DFT results

Crystal, Space group, Method, Result
orthorhombic perovskite sodium magnesium hydride, -, r2SCAN, average atomic basin volume of sodium from Bader analysis 9.1 Å3; average atomic basin volume of magnesium from Bader analysis 5.8 Å3; average atomic basin volume of hydrogen from Bader analysis 13.3 Å3
Sc2RuGa, "P4/mmm, tetragonal", r2SCAN, interband ε2 at 0.5 eV 34; interband ε2 at 0.75 eV 11; interband ε2 at 1 eV 15; interband ε2 at 1.25 eV 15; interband ε2 at 1.5 eV 19; interband ε2 at 2 eV 22